Relaxed structures from a DFT study of CO adsorbed on Al/Co-terminated CoAl(110) precovered with 6.6 AlCl per nm²

They can include metastable forms and reference structures, such as a clean host or a free molecule. Learned potentials proposed many of the starting structures, and made any amorphous part.

A slab (Al38CCl6Co32O), relaxed in rev-vdW-DF2 with the first 32 atoms held:
78
Lattice="9.8332 0 0 -3.2777 9.2708 0 0 0 22.5" pbc="T T F"
Al 0 0 6
Co 2.458 0 6
Al 4.917 0 6
Co 7.375 0 6
Co -0.819 2.318 6
Al 1.639 2.318 6
Co 4.097 2.318 6
Al 6.555 2.318 6
Al -1.639 4.635 6
Co 0.819 4.635 6
Al 3.278 4.635 6
Co 5.736 4.635 6
Co -2.458 6.953 6
Al 0 6.953 6
Co 2.458 6.953 6
Al 4.917 6.953 6
Co 0.819 1.159 8.007
Al 3.278 1.159 8.007
Co 5.736 1.159 8.007
Al 8.194 1.159 8.007
Al 0 3.477 8.007
Co 2.458 3.477 8.007
Al 4.917 3.477 8.007
Co 7.375 3.477 8.007
Co -0.819 5.794 8.007
Al 1.639 5.794 8.007
Co 4.097 5.794 8.007
Al 6.555 5.794 8.007
Al -1.639 8.112 8.007
Co 0.819 8.112 8.007
Al 3.278 8.112 8.007
Co 5.736 8.112 8.007
Co 2.453 0.003 9.989
Co 7.396 0 10.006
Al 9.826 0.001 10.032
Al 1.635 2.324 10.032
Co 4.09 2.338 10.006
Al 6.56 2.324 10.012
Co 0.826 4.615 10.006
Al 3.281 4.629 10.032
Al 8.19 4.629 10.012
Co 2.463 6.95 9.989
Al 0.003 6.958 9.982
Al 4.924 6.952 10.032
Co 7.354 6.953 10.006
Al 1.635 9.266 9.982
Co -0.815 2.314 10.055
Co 5.731 4.639 10.055
Al 3.294 1.139 11.938
Co 5.71 1.122 11.939
Co -0.794 5.83 11.938
Al 1.623 5.814 11.938
Al -1.616 8.103 11.938
Al 3.254 8.121 11.938
Co 0.846 1.139 12.107
Al 8.153 1.162 12.082
Al 4.933 3.439 12.082
Al -0.015 3.514 12.081
Co 7.375 3.477 12.111
Co 4.07 5.813 12.107
Al 6.596 5.792 12.081
Co 0.819 8.112 12.08
Co 2.458 3.476 12.165
Co 5.735 8.112 12.165
C 7.379 3.482 13.841
Al 5.004 0.123 13.908
Al -0.088 6.829 13.908
Al 1.833 2.171 14.029
Al 3.083 4.781 14.029
Al 4.713 7.087 14.029
Al -3.075 9.136 14.029
O 7.382 3.484 15.006
Cl 3.671 1.284 15.43
Cl 1.243 5.667 15.429
Cl -1.628 7.697 15.429
Cl 3.264 8.525 15.43
Cl 0.284 1.536 15.696
Cl 4.631 5.415 15.695

A slab (Al38CCl6Co32O), relaxed in rev-vdW-DF2 with the first 32 atoms held:
78
Lattice="9.8332 0 0 -3.2777 9.2708 0 0 0 22.5" pbc="T T F"
Al 0 0 6
Co 2.458 0 6
Al 4.917 0 6
Co 7.375 0 6
Co -0.819 2.318 6
Al 1.639 2.318 6
Co 4.097 2.318 6
Al 6.555 2.318 6
Al -1.639 4.635 6
Co 0.819 4.635 6
Al 3.278 4.635 6
Co 5.736 4.635 6
Co -2.458 6.953 6
Al 0 6.953 6
Co 2.458 6.953 6
Al 4.917 6.953 6
Co 0.819 1.159 8.007
Al 3.278 1.159 8.007
Co 5.736 1.159 8.007
Al 8.194 1.159 8.007
Al 0 3.477 8.007
Co 2.458 3.477 8.007
Al 4.917 3.477 8.007
Co 7.375 3.477 8.007
Co -0.819 5.794 8.007
Al 1.639 5.794 8.007
Co 4.097 5.794 8.007
Al 6.555 5.794 8.007
Al -1.639 8.112 8.007
Co 0.819 8.112 8.007
Al 3.278 8.112 8.007
Co 5.736 8.112 8.007
Co 2.449 0.022 10.013
Al 4.911 0 9.992
Al 9.827 0.004 10.02
Al 1.627 2.326 10.042
Co 4.08 2.333 10.028
Al 6.556 2.319 10.007
Co 0.83 4.618 10.001
Al 3.28 4.628 10.024
Co 5.732 4.629 10.049
Al 8.193 4.63 10.006
Al 4.925 6.944 10.015
Al 0.006 6.964 9.978
Co 2.468 6.96 10
Co 7.366 6.95 9.986
Co 4.112 9.262 10.011
Co 9.013 2.311 10.057
Co 5.71 1.13 11.945
Co -0.778 5.842 11.937
Al 1.622 5.819 11.929
Al -1.623 8.093 11.928
Al 3.261 1.166 12.002
Al -0.035 3.54 12.047
Al 6.628 5.779 12.046
Al 3.28 8.117 11.997
Al 8.139 1.139 12.074
Al 4.933 3.443 12.088
Co 7.367 3.468 12.101
Co 4.078 5.806 12.082
Co 0.817 8.131 12.074
Co 5.769 8.068 12.069
Co 0.774 1.148 12.166
Co 2.458 3.495 12.18
C 7.454 3.42 13.83
Al 4.982 0.151 13.872
Al -0.068 6.86 13.905
Al 1.592 2.321 13.999
Al 3.101 4.82 14.017
Al 4.917 6.941 13.963
Al -3.128 9.076 14.007
O 7.532 3.384 14.991
Cl 1.382 5.855 15.422
Cl -1.551 7.82 15.407
Cl 4.694 5.258 15.65
Cl 5.08 8.667 15.617
Cl 4.865 0.449 15.963
Cl 1.39 2.235 16.122

A slab (Al38CCl6Co32O), relaxed in rev-vdW-DF2 with the first 32 atoms held:
78
Lattice="9.8332 0 0 -3.2777 9.2708 0 0 0 22.5" pbc="T T F"
Al 0 0 6
Co 2.458 0 6
Al 4.917 0 6
Co 7.375 0 6
Co -0.819 2.318 6
Al 1.639 2.318 6
Co 4.097 2.318 6
Al 6.555 2.318 6
Al -1.639 4.635 6
Co 0.819 4.635 6
Al 3.278 4.635 6
Co 5.736 4.635 6
Co -2.458 6.953 6
Al 0 6.953 6
Co 2.458 6.953 6
Al 4.917 6.953 6
Co 0.819 1.159 8.007
Al 3.278 1.159 8.007
Co 5.736 1.159 8.007
Al 8.194 1.159 8.007
Al 0 3.477 8.007
Co 2.458 3.477 8.007
Al 4.917 3.477 8.007
Co 7.375 3.477 8.007
Co -0.819 5.794 8.007
Al 1.639 5.794 8.007
Co 4.097 5.794 8.007
Al 6.555 5.794 8.007
Al -1.639 8.112 8.007
Co 0.819 8.112 8.007
Al 3.278 8.112 8.007
Co 5.736 8.112 8.007
Al 0.001 0.002 9.987
Co 2.459 0.011 9.997
Co -0.809 2.322 9.997
Al 1.644 2.324 9.999
Co 4.113 2.324 10.02
Al 6.563 2.308 10.022
Al 3.279 4.637 9.983
Co 5.754 4.622 10.031
Al 8.19 4.641 10.035
Co 0.82 4.652 10.02
Al 4.906 6.938 10.014
Co 7.372 6.929 10.015
Al -0.012 6.957 10.022
Co 2.44 6.966 10.031
Al 1.646 9.269 10.035
Co 4.075 9.26 10.015
Al 8.222 1.141 11.94
Al 3.26 1.18 11.948
Al 0.026 3.467 11.948
Al -1.665 8.132 11.94
Co 5.751 8.133 11.949
Al 4.977 3.449 12.039
Co 4.003 5.662 12.011
Al 1.593 5.842 12.038
Co 0.833 1.178 12.096
Co 7.421 3.447 12.105
Co 2.504 3.541 12.079
Al 6.48 5.831 12.116
Co 0.776 8.146 12.105
Al 3.337 8.053 12.116
Co 5.742 1.139 12.163
Co -0.84 5.793 12.163
C 3.313 4.684 13.444
Al 6.437 9.103 13.915
Al 4.721 0.115 14.031
Al 6.757 2.167 14.03
Al 1.662 2.351 13.962
Al -1.466 4.489 14.031
Al -0.209 7.093 14.03
O 3.347 4.732 14.646
Cl 8.193 0.736 15.439
Cl 3.247 1.525 15.427
Cl 0.356 3.57 15.427
Cl -2.037 7.97 15.439
Cl 6.799 3.856 15.68
Cl 1.37 7.696 15.68
